Simulation summary

| Compound | Symmetry | System | Functional | Strain component in the direction normal to (0001) [%] |
|---|---|---|---|---|
| In2GaAlSb4 | #156 | -1.2% biaxial strain in the (0001) plane | DFT (PBEsol) | 0.627 |
| LaCo3B4O12 | #155 | +3% biaxial strain in the (0001) plane | DFT (PBEsol) | -3.318 |
| Ga2TeSe | #156 | -1.2% biaxial strain in the (0001) plane | PBE+D3(BJ) | 0.768 |
| Ta2V3Si | #194 | +3% biaxial strain in the (0001) plane | DFT (r2SCAN) | -2.680 |
| MnSnN2 | #156 | +1.5% biaxial strain in the (0001) plane | rev-vdW-DF2 | -0.483 |
| InGaO3 | #155 | +1% biaxial strain in the (0001) plane | DFT (PBEsol) | -0.923 |
| WMo3S8 | #187 | +0.5% biaxial strain in the (0001) plane | PBE+D3(BJ) | -0.165 |
| h-BN | P63/mmc | +3% biaxial strain in the (0001) plane | rev-vdW-DF2 | 0.469 |